DFT results

When the Ag_Mo + O_i defect complex in Mo [Im-3m, No. 229] (108-site cell, 2.11 Å separation, no common host neighbours, O with 5 Mo neighbours) is calculated with r2SCAN, the change in the relaxation volume on pairing is -0.5 Å³, the largest displacement of a host atom is 0.35 Å, the Bader charge of Ag is -0.43 e, the shortest Ag-Mo distance is 2.62 Å, the displacement of Ag off the lattice site is 0.52 Å and the Bader charge of O is -1.23 e.
When the Al-F complex (substitutional Al and off-center substitutional F on two Ir sites) in Ir [Fm-3m, No. 225] (108-site supercell, pair separation 1.81 Å, lattice-site separation 2.72 Å, no common host neighbors, F coordinated by 2 Ir) is calculated with r2SCAN, the change in the relaxation volume on pairing is 1.6 Å³, the largest displacement of a host atom is 0.14 Å, the Bader charge of Al is 2.29 e, the shortest Al-Ir distance is 2.59 Å, the displacement of Al off the lattice site is 0.17 Å and the Bader charge of F is -0.79 e.